Calculated properties

When an O atom (bonded to 2 In and 2 Zn at 1.98 to 2.27 Å) in amorphous In-Zn mixed oxide with a molar In-to-Zn ratio of 2:1 (defect-free quenched configuration #4) is calculated with LAK on r²SCAN geometries (remark: such values missed their lab check; a learned potential made the glass; the sign means little, as η is near 1), the quadrupole coupling C_Q of ¹⁷O is 2.44 MHz.

When an O atom (bonded to 2 In and 1 Ga; 3.92 Å from the defect) at an O vacancy (charge +2; the missing O was bonded to 3 In and 1 Ga; nearest metals In at 2.0 Å, In at 2.2 Å, Ga at 2.4 Å, In at 2.8 Å and Zn at 3.6 Å) in low-density non-crystalline InGaZnO₄ (mass density 4.75 g/cm³) is calculated with HSE06 on r²SCAN geometries (remark: such values missed their lab check; a learned potential made the glass; includes a lasting rearrangement of the glass), the quadrupole coupling C_Q of ¹⁷O is 5.23 MHz.

When an O atom (bonded to 2 Ga and 1 Zn; 2.78 Å from the defect) at interstitial H (charge -1; as a hydroxyl; nearest metals Ga at 2.5 Å, Zn at 2.6 Å, Ga at 2.7 Å, Zn at 2.7 Å and Zn at 2.9 Å) in amorphous Ga-Zn oxide (Ga:Zn = 2:1) is calculated with r2SCAN meta-GGA (remark: such values missed their lab check; a learned potential made the glass; metals trap two of the electrons; includes a lasting rearrangement of the glass), the quadrupole coupling C_Q of ¹⁷O is 5.87 MHz and the field-gradient asymmetry η is 0.71.

When an O atom (bonded to 3 In and 1 Ga at 1.95 to 2.39 Å) in amorphous In-Ga mixed oxide with a molar In-to-Ga ratio of 2:1 (defect-free quenched configuration #4) is calculated with LAK on r²SCAN geometries (remark: such values missed their lab check; a learned potential made the glass), the quadrupole coupling C_Q of ¹⁷O is 2.77 MHz.

We ran HSE06 on r²SCAN geometries on an O atom (bonded to 1 In, 2 Ga and 1 Zn; 2.51 Å from the defect) at an O vacancy holding two H (charge 0; as two H on metals; the missing O was bonded to 1 In, 1 Ga and 1 Zn; nearest metals Zn at 2.1 Å, Ga at 2.2 Å, In at 2.6 Å, Ga at 2.8 Å and Zn at 3.1 Å) in a-In–Ga–Zn–O with cation ratio In:Ga:Zn = 1:4:1 (remark: such values missed their lab check; a learned potential made the glass) and found that its quadrupole coupling C_Q of ¹⁷O is 1.69 MHz.

We ran LAK on r²SCAN geometries on an O atom (bonded to 2 Ga and 1 Zn; 2.80 Å from the defect) at an O vacancy holding one H (charge -1; as H on metal; the missing O was bonded to 1 Ga and 3 Zn; nearest metals Zn at 1.7 Å, Ga at 1.8 Å, Zn at 2.1 Å, Zn at 2.1 Å and Ga at 3.4 Å) in a-In–Ga–Zn–O with cation ratio In:Ga:Zn = 1:3:6 (remark: such values missed their lab check; a learned potential made the glass; it may ionize in a larger cell; metals trap two of the electrons, and in HSE06 such forms are almost never as stable as charge +1) and found that its quadrupole coupling C_Q of ¹⁷O is 4.85 MHz.

We ran LAK on r²SCAN geometries on an O atom (bonded to 1 Ga and 3 Zn; 3.91 Å from the defect) at interstitial H (charge -1; as a hydroxyl; nearest metals Zn at 2.4 Å, Zn at 2.5 Å, Ga at 2.6 Å, Zn at 2.7 Å and Ga at 3.2 Å) in amorphous Ga-Zn mixed oxide with a molar Ga-to-Zn ratio of 1:2 (remark: such values missed their lab check; a learned potential made the glass; the structure isn't a minimum in HSE06; metals trap two of the electrons, and in HSE06 such forms are almost never as stable as charge +1; includes a lasting rearrangement of the glass) and found that its quadrupole coupling C_Q of ¹⁷O is -1.84 MHz.

We ran LAK on r²SCAN geometries on an O atom (bonded to 3 Ga; 3.38 Å from the defect) at an O vacancy holding two H (charge +2; as one H on metal and a hydroxyl; the missing O was bonded to 3 Ga; nearest metals Ga at 1.9 Å, Ga at 2.0 Å, Ga at 2.1 Å, Zn at 3.0 Å and Ga at 3.1 Å) in amorphous Ga-Zn oxide (Ga:Zn = 5:1) (remark: such values missed their lab check; a learned potential made the glass) and found that its quadrupole coupling C_Q of ¹⁷O is 5.43 MHz.

We ran HSE06 on r²SCAN geometries on an O atom (bonded to 1 In and 2 Ga; 2.91 Å from the defect) at an O vacancy with one H 3.4 Å away (charge +1; as H on metal; the missing O was bonded to 1 In and 3 Ga; the metals nearest to the vacant site are Ga at 1.8 Å, Ga at 2.0 Å, Ga at 2.2 Å, In at 2.7 Å and Ga at 3.3 Å) in amorphous In-Ga mixed oxide with a molar In-to-Ga ratio of 1:2 (remark: such values missed their lab check; a learned potential made the glass) and found that its quadrupole coupling C_Q of ¹⁷O is 6.52 MHz.

We ran LAK on r²SCAN geometries on an O atom (bonded to 1 In, 1 Ga and 1 Zn at 1.83 to 2.15 Å) (the lower in coupling of 2 such) in a-In–Ga–Zn–O with cation ratio In:Ga:Zn = 3:2:1 (defect-free quenched configuration #7) (remark: such values missed their lab check; a learned potential made the glass) and found that its quadrupole coupling C_Q of ¹⁷O is 4.22 MHz.

We ran HSE06 on r²SCAN geometries on an O atom (bonded to 1 In and 2 Ga; 2.92 Å from the defect) at an O vacancy holding one H (charge -1; as H on metal; the missing O was bonded to 2 In and 2 Zn; nearest metals In at 1.7 Å, In at 2.1 Å, Zn at 2.3 Å, Zn at 2.3 Å and In at 3.2 Å) in amorphous In-Ga-Zn oxide (In:Ga:Zn = 4:2:3) (remark: such values missed their lab check; a learned potential made the glass; metals trap two of the electrons, and in HSE06 such forms are almost never as stable as charge +1) and found that its quadrupole coupling C_Q of ¹⁷O is 5.66 MHz.

We ran r2SCAN meta-GGA on an O atom (bonded to 1 Ga and 3 Zn; 3.34 Å from the defect) at interstitial H (charge -1; as H on metal; nearest metals Zn at 1.7 Å, Zn at 1.8 Å, Zn at 2.9 Å, Zn at 3.0 Å and Ga at 3.1 Å) in amorphous Ga-Zn oxide (Ga:Zn = 1:5) (remark: such values missed their lab check; a learned potential made the glass; usually not the lowest form at this charge) and found that its quadrupole coupling C_Q of ¹⁷O is -2.41 MHz and its field-gradient asymmetry η is 0.59.

We ran HSE06 on r²SCAN geometries on an O atom (bonded to 3 Ga; 3.33 Å from the defect) at an O vacancy (charge +2; the missing O was bonded to 4 Ga; nearest metals Ga at 2.1 Å, Ga at 2.1 Å, Ga at 2.3 Å, Ga at 2.4 Å and Ga at 3.1 Å) in Ga₂O₃ (amorphous) (remark: such values missed their lab check; a learned potential made the glass) and found that its quadrupole coupling C_Q of ¹⁷O is 4.57 MHz.

We ran LAK on r²SCAN geometries on an O atom (bonded to 1 In and 3 Zn at 1.95 to 2.12 Å) (the higher in coupling of 2 such) in amorphous In-Zn oxide (In:Zn = 1:3) (defect-free, quenched sample 6) (remark: such values missed their lab check; a learned potential made the glass) and found that its quadrupole coupling C_Q of ¹⁷O is 3.00 MHz.

We ran r2SCAN meta-GGA on an O atom (of a hydroxyl; neighbours Zn at 1.99 Å (which has 4 O), Zn at 2.02 Å (4 O), Zn at 2.02 Å (3 O); H at 1.001 Å; 1.0 Å from the defect) at interstitial H (charge -1; as a hydroxyl; nearest metals Zn at 2.1 Å, Zn at 2.3 Å, Zn at 2.4 Å, In at 2.5 Å and In at 2.7 Å) in a-In–Ga–Zn–O with cation ratio In:Ga:Zn = 2:1:3 (remark: such values missed their lab check; a learned potential made the glass; the structure isn't a minimum in HSE06; metals trap two of the electrons, and in HSE06 such forms are almost never as stable as charge +1; includes a lasting rearrangement of the glass) and found that its quadrupole coupling C_Q of ¹⁷O is -3.98 MHz and its field-gradient asymmetry η is 0.26.

We ran r2SCAN meta-GGA on an O atom (bonded to 3 In and 1 Zn; 3.98 Å from the defect) at interstitial H (charge +1; as a hydroxyl; nearest metals In at 2.5 Å, In at 2.6 Å, In at 2.7 Å, Ga at 2.7 Å and Zn at 3.0 Å) in amorphous In-Ga-Zn oxide (In:Ga:Zn = 5:1:6) (remark: such values missed their lab check; a learned potential made the glass) and found that its quadrupole coupling C_Q of ¹⁷O is 2.04 MHz and its field-gradient asymmetry η is 0.71.

We ran r2SCAN meta-GGA on an O atom (bonded to 1 In and 3 Zn; 3.16 Å from the defect) at an O vacancy holding one H (charge +1; as H on metal; the missing O was bonded to 2 In and 2 Zn; nearest metals Zn at 1.9 Å, In at 2.3 Å, Zn at 2.6 Å, In at 2.7 Å and Zn at 3.1 Å) in amorphous In-Zn mixed oxide with a molar In-to-Zn ratio of 1:2 (remark: such values missed their lab check; a learned potential made the glass) and found that its quadrupole coupling C_Q of ¹⁷O is -2.29 MHz and its field-gradient asymmetry η is 0.66.

We ran LAK on r²SCAN geometries on an O atom (bonded to 1 Ga and 2 Zn; 2.91 Å from the defect) at interstitial H (charge -1; as H on metal; nearest metals In at 1.7 Å, Zn at 2.7 Å, Zn at 2.9 Å, Ga at 3.3 Å and Ga at 3.8 Å) in a-In–Ga–Zn–O with cation ratio In:Ga:Zn = 2:3:1 (remark: such values missed their lab check; a learned potential made the glass; usually not the lowest form at this charge; includes a lasting rearrangement of the glass) and found that its quadrupole coupling C_Q of ¹⁷O is 3.39 MHz.

When an O atom (bonded to 3 In and 1 Ga; 3.68 Å from the defect) at interstitial H (charge +1; as a hydroxyl; nearest metals In at 2.5 Å, In at 2.7 Å, In at 2.9 Å, In at 3.0 Å and In at 3.1 Å) in amorphous In-Ga mixed oxide with a molar In-to-Ga ratio of 3:1 is calculated with HSE06 on r²SCAN geometries (remark: such values missed their lab check; a learned potential made the glass), the quadrupole coupling C_Q of ¹⁷O is -2.12 MHz.

When an O atom (bonded to 4 In; 2.89 Å from the defect) at an O vacancy (charge 0; the missing O was bonded to 2 In and 1 Ga; nearest metals Ga at 1.5 Å, In at 1.6 Å, In at 2.3 Å, In at 3.2 Å and In at 3.5 Å) in a-In–Ga–Zn–O with cation ratio In:Ga:Zn = 10:1:1 is calculated with LAK on r²SCAN geometries (remark: such values missed their lab check; a learned potential made the glass), the quadrupole coupling C_Q of ¹⁷O is -1.92 MHz.

When an O atom (bonded to 3 Ga; 2.66 Å from the defect) at interstitial H (charge -1; as H on metal; nearest metals Ga at 1.6 Å, Ga at 2.3 Å, Ga at 2.4 Å, Ga at 2.9 Å and In at 3.2 Å) in amorphous In-Ga oxide (In:Ga = 1:5) is calculated with r2SCAN meta-GGA (remark: such values missed their lab check; a learned potential made the glass; usually not the lowest form at this charge), the quadrupole coupling C_Q of ¹⁷O is 7.19 MHz and the field-gradient asymmetry η is 0.33.

When an O atom (bonded to 4 In; 3.92 Å from the defect) at interstitial H (charge -1; as a hydroxyl; nearest metals In at 2.6 Å, In at 2.7 Å, In at 2.7 Å, In at 2.9 Å and In at 3.5 Å) in amorphous In2O3 is calculated with r2SCAN meta-GGA (remark: such values missed their lab check; a learned potential made the glass; it may ionize in a larger cell; metals trap two of the electrons, and in HSE06 such forms are almost never as stable as charge +1; includes a lasting rearrangement of the glass), the quadrupole coupling C_Q of ¹⁷O is 3.10 MHz and the field-gradient asymmetry η is 0.29.

We ran HSE06 on r²SCAN geometries on an O atom (bonded to 3 In and 1 Ga; 2.69 Å from the defect) at an O vacancy holding two H (charge +2; as one H on metal and a hydroxyl; the missing O was bonded to 2 In and 1 Ga; nearest metals Ga at 1.8 Å, In at 2.3 Å, In at 2.9 Å, In at 3.7 Å and Ga at 3.7 Å) in amorphous In-Ga mixed oxide with a molar In-to-Ga ratio of 1:1 (remark: such values missed their lab check; a learned potential made the glass) and found that its quadrupole coupling C_Q of ¹⁷O is 2.79 MHz.

We ran LAK on r²SCAN geometries on an O atom (bonded to 2 In and 2 Zn; 2.67 Å from the defect) at an O vacancy (charge 0; the missing O was bonded to 2 In, 1 Ga and 1 Zn; nearest metals Zn at 1.5 Å, Ga at 1.6 Å, In at 2.7 Å, In at 2.7 Å and Zn at 3.2 Å) in amorphous In-Ga-Zn oxide (In:Ga:Zn = 2:1:2) (remark: such values missed their lab check; a learned potential made the glass; the sign means little, as η is near 1) and found that its quadrupole coupling C_Q of ¹⁷O is -1.46 MHz.

When an O atom (bonded to 3 In and 1 Zn at 2.02 to 2.26 Å) in amorphous In-Ga-Zn oxide (In:Ga:Zn = 3:1:1) (defect-free, quenched sample 7) is calculated with LAK on r²SCAN geometries (remark: such values missed their lab check; a learned potential made the glass), the quadrupole coupling C_Q of ¹⁷O is 1.97 MHz.

We ran r²SCAN with semicore states on an O atom (bonded to 4 In at 2.08 to 2.32 Å) in a-In–Ga–Zn–O with cation ratio In:Ga:Zn = 4:1:1 (defect-free quenched configuration #6) (remark: such values missed their lab check; a learned potential made the glass) and found that its quadrupole coupling C_Q of ¹⁷O is 2.23 MHz.

We ran HSE06 on r²SCAN geometries on an O atom (bonded to 1 Ga and 3 Zn; 2.84 Å from the defect) at an O vacancy holding one H (charge +1; as H on metal; the missing O was bonded to 2 Ga and 2 Zn; nearest metals Zn at 1.7 Å, Ga at 1.9 Å, Ga at 2.3 Å, Zn at 2.4 Å and Ga at 3.4 Å) in a-In–Ga–Zn–O with cation ratio In:Ga:Zn = 1:3:2 (remark: such values missed their lab check; a learned potential made the glass) and found that its quadrupole coupling C_Q of ¹⁷O is 3.31 MHz.

When an O atom (bonded to 2 Ga and 1 Zn; to 1 Ga and 2 Zn without the defect; 1.81 Å from the defect) at an O vacancy with one H 2.8 Å away (charge -1; as H on metal; the missing O was bonded to 2 Ga and 1 Zn; the metals nearest to the vacant site are Ga at 1.5 Å, Zn at 1.9 Å, Ga at 2.1 Å, Zn at 3.3 Å and Ga at 3.4 Å) in amorphous Ga-Zn mixed oxide with a molar Ga-to-Zn ratio of 1:1 is calculated with LAK on r²SCAN geometries (remark: such values missed their lab check; a learned potential made the glass; metals trap two of the electrons), the quadrupole coupling C_Q of ¹⁷O is 4.20 MHz.